{"compound": "one HF molecule on suspended graphene containing a double vacancy whose 4 edge atoms are replaced by N", "system": "physically adsorbed", "method": "r2SCAN+rVV10", "COM distance from the sheet midplane [Å]": 2.10, "centre-of-mass distance from the centre of the defect measured parallel to the sheet [Å]": 0.44, "angle between the line from the molecule's F to its H and the normal that points away from the sheet [degrees]": 156, "Bader charge of the molecule [e]": -0.05, "minimum H(molecule)–N(membrane) separation [Å]": 1.79, "F-H bond length in the molecule [Å]": 0.962}